Calculations on Ge$_2$SnN$_4$ (space group Cc) with PET-OMat-S (machine-learned potential) yield a softest optical mode frequency at q = 0 (negative if unstable) of 94.80 cm-1.
With PET-OMat-S (machine-learned potential), we obtain for HgCd$_4$Se$_5$ (space group Imm2) a softest optical mode frequency at q = 0 (negative if unstable) of 23.54 cm-1.
With r2SCAN meta-GGA, we obtain for Ge3Si (space group P3m1) a softest optical mode frequency at q = 0 (negative if unstable) of 51.51 cm-1.
Calculations on Sn$_3$Y (space group Fm$\bar{3}$m) (on the lattice of YCd3) with PW91 yield a softest optical mode frequency at q = 0 (negative if unstable) of 109.0 cm-1.
With DFT-LDA, we obtain for Mg$_3$P (space group Pm$\bar{3}$m) a softest optical mode frequency at q = 0 (negative if unstable) of 96.07 cm-1.
With MACE-MPA-0+D3(BJ) (machine-learned potential), we obtain for AlGa$_2$InSe$_6$ (space group Cm) (remark: doubtful: it relaxed to a cell whose proportions differ from the given one's by over 8%) a softest optical mode frequency at q = 0 (negative if unstable) of 44.31 cm-1.
With DFT (PBE), we obtain for MoWN$_2$ (space group P6$_3$/mmc) a softest optical mode frequency at q = 0 (negative if unstable) of 74.92 cm-1.
With DFT (PBEsol), we obtain for Pt$_3$Cs$_2$S$_2$Se$_2$ (space group Fmm2) (-1.5% uniaxial strain along [100]) a softest optical mode frequency at q = 0 (negative if unstable) of 43.89 cm-1.
With PET-OMat-S (machine-learned potential), we obtain for Sn$_2$CuAuNi$_4$ (space group R$\bar{3}$m) a softest optical mode frequency at q = 0 (negative if unstable) of 67.13 cm-1.
With PBE+D3(BJ), we obtain for SrSnSe3 (space group P63/mmc) a softest optical mode frequency at q = 0 (negative if unstable) of -77.56 cm-1.
Calculations on Ni$_2$PtFe (space group P3m1) with MACE-MPA-0 (machine-learned potential) yield a softest optical mode frequency at q = 0 (negative if unstable) of 74.76 cm-1.
With PET-OMat-S (machine-learned potential), we obtain for FeLa$_2$BaO$_6$ (space group R$\bar{3}$) a softest optical mode frequency at q = 0 (negative if unstable) of 40.01 cm-1.